First-principles data

HSE06 + spin-orbit coupling gives p-type carriers in YAgO$_{2}$ (yttrium silver oxide) [P6$_{3}$/mmc] a thermopower S with 1e+18 carriers/cm³ at 900 K of 864 uV/K, a thermopower S with 1e+19 carriers/cm³ at 900 K of 666 uV/K, a thermopower S with 1e+20 carriers/cm³ at 900 K of 467 uV/K and a thermopower S with 1e+21 carriers/cm³ at 900 K of 267 uV/K.
HSE06 + spin-orbit coupling gives negative charge carriers (e⁻) in zinc molybdenum oxide [P$\bar{1}$] a thermopower S with 1e+18 carriers/cm³ at 300 K of -670 uV/K, a thermopower S with 1e+19 carriers/cm³ at 300 K of -472 uV/K, a thermopower S with 1e+20 carriers/cm³ at 300 K of -275 uV/K and a thermopower S with 1e+21 carriers/cm³ at 300 K of -89 uV/K.
DFT-r2SCAN predicts that Hf2Ag [I4/mmm] has an electron–phonon coupling constant λ of 0.20, a percentage of the electron-phonon coupling constant λ from the three lowest branches of 56 %, a superconducting transition temperature of 0.00 K, an anisotropic superconducting transition temperature of 0.00 K, a phonon-enhanced Sommerfeld coefficient of 3.2 mJ/(K² mol of formula units) and a density of states at the Fermi level for both spins of 0.37 per eV per atom.
DFT-r2SCAN gives Pa6NpN12 [R-3] a square root of the per-axis mean-square displacement (MSD) of Pa at 0 K of 0.025 Å, a square root of the per-axis mean-square displacement (MSD) of Np at 0 K of 0.023 Å and a square root of the per-axis mean-square displacement (MSD) of N at 0 K of 0.056 Å.
r²SCAN + spin-orbit coupling predicts that p-type carriers in C$_{16}$H$_{16}$N$_{2}$O$_{10}$Zn [P1] (remark: The holes are so heavy that they may hop rather than move in bands, which the calculation assumes) has a thermopower S with 1e+18 carriers/cm³ at 600 K of 801 uV/K, a thermopower S with 1e+19 carriers/cm³ at 600 K of 603 uV/K, a thermopower S with 1e+20 carriers/cm³ at 600 K of 404 uV/K and a thermopower S with 1e+21 carriers/cm³ at 600 K of 206 uV/K.
DFT-r2SCAN gives Sc3AsS2 [Immm] a ΔE$_{f}$ of -2.0 eV per atom.
r²SCAN+rVV10 predicts that Sr$_{2}$ZnBiAs (strontium zinc bismuth arsenide) [Cmc2$_{1}$] has an average phonon frequency of the Sr atoms of 104 cm⁻¹, an average phonon frequency of the Zn atoms of 135 cm⁻¹, an average phonon frequency of the Bi atoms of 75 cm⁻¹ and an average phonon frequency of the As atoms of 137 cm⁻¹.
r²SCAN+U predicts that Ba$_{5}$Nd$_{8}$Mn$_{4}$O$_{21}$ (barium neodymium manganese oxide) [I4/m] has a max. phonon frequency of 590 cm⁻¹, a highest LO phonon frequency at Γ of 580 cm⁻¹, an average phonon frequency ⟨ω⟩ of 254 cm⁻¹, a Debye temperature Θ$_{D}$ based on the mean phonon frequency ⟨ω⟩ of 487 K, a largest gap in the phonon spectrum of 0 cm⁻¹ and a vibrational energy at 0 K of 47.2 meV/atom.